Crystal & Case & Method & Remark & Result \\
\hline
bare TiN(100) slab & full inhibitor layer of benzoic acid (bound by PhCOOH → C7H5O2* + ½ H2), 1.78 nm² cell, 5.6 molecules per nm² & r²SCAN+rVV10 & its electronic state is in doubt & work function φ 2.56 eV \\
F-terminated amorphous HfO2 (6.7 F nm⁻²) & tricarbonyl(trimethylenemethane)ruthenium adsorbed on a full inhibitor layer of butanethiol (bound by BuSH + F* → C4H9S* + HF; 4.2 per nm²), 1.19 nm² cell, gas at 10 Pa & transition-state theory on HSE06-D3(BJ)//r²SCAN+rVV10 & not checked against measurements; one patch of a glass that a learned potential made; the slab has a lower form; with estimated vibrations & log10 θ_mol,eq (fractional, non-reactive) at 250 °C -7.9 \\